First-principles data

According to HSE06@PBE, tetragonal SSe₂Zn₃ (I-4m2) has a calculated band gap of 2.5 eV.

According to DFT (LDA), an atomically thin sheet of GePbSe₂Te (two layers, parallel, Se over Pb) has a calculated band gap of 0.0 eV.

At the PBE+U level, BiFeO3 (R3c) (remark: not the ground state) shows a calculated band gap of 1.0 eV.

At the DFT (LDA) level, an atomically thin sheet of PtS₂ (two layers, turned 180°, S over S) shows a calculated band gap of 1.3 eV.

According to SCAN, tetragonal As₄CdGe₂Mg (I-4) (1 + 1 superlattice) has a calculated band gap of 0.6 eV.

According to TASK, orthorhombic HfO₄Si (Cmmm) has a calculated band gap of 3.3 eV. Measurements on HfO4Si (amorphous) find a band gap of 6.0 eV.

According to HSE06@PBE, NaLiBi2Te4 (I-4m2) (1 + 1 superlattice) has a calculated band gap of 0.8 eV.

At the DFT-PBE level, trigonal AgGa₂LiO₄ (P3m1) (1 + 1 superlattice) shows a calculated band gap of 0.0 eV.

According to r²SCAN+D3(BJ), an atomically thin sheet of O₂Sn (two layers, turned 180°, O over Sn) has a calculated band gap of 2.8 eV.

At the DFT (LDA) level, an atomically thin sheet of InS (two layers, turned 180°, S over a hollow) shows a calculated band gap of 1.1 eV.

According to DFT (LDA), monoclinic CoFePSSb₂ (Pm) (1 + 1 superlattice) has a calculated band gap of 0.0 eV.

At the HSE06@PBE level, monoclinic GeLiMgNaO₄ (Cm) (1 + 1 superlattice) shows a calculated band gap of 4.8 eV.

According to DFT-PBE, CaCl2 (Fm-3m) has a calculated band gap of 4.8 eV. Experiment gives CaCl2 (Pnnm) a band gap of 10.5 eV (single crystal, XPS and quantum yield).

At the HSEsol level, cubic AlO₃Sc (Pm-3m) shows a calculated band gap of 2.8 eV.

According to DFT-PBEsol, AlB2-type B₂Ta (P6/mmm) has a calculated band gap of 0.0 eV. When it is measured, the band gap is 0 eV (metallic, no gap).

According to DFT-r2SCAN, PtAu (P-6m2) has a calculated band gap of 0.0 eV. Experimentally, Au0.5Pt0.5 (alloy) has a band gap of 0 eV (metallic, no gap).

At the HSE06@PBE level, monoclinic Al₂GaInP₄ (Pm) (2 + 2 superlattice) shows a calculated band gap of 2.0 eV.

According to DFT-HSE06, an atomically thin sheet of InSe (two layers, parallel, Se over a hollow) has a calculated band gap of 1.7 eV.

At the PW91 level, an atomically thin sheet of S₂W (two layers, parallel, S over S) shows a calculated band gap of 1.7 eV.

According to TPSS, tetragonal Mg₃S₂Se₄Zn₃ (P-4m2) (1 + 1 superlattice) has a calculated band gap of 2.2 eV.

According to HSE06@PBE, trigonal CdMgSe₂ (P3m1) has a calculated band gap of 2.1 eV.

According to HSE06@PBE, a sheet of Sb2SeTe2 (two layers, turned 180°, Te over Se) has a calculated band gap of 0.7 eV.

At the PBE+D3(BJ) level, trigonal MoSe₂Te₂W (P3m1) shows a calculated band gap of 0.6 eV.

According to DFT-HSE06, rhombohedral LiO₃Ta (R-3c) has a calculated band gap of 4.8 eV. In experiments on LiO3Ta (R3c), the band gap is 4.7 eV.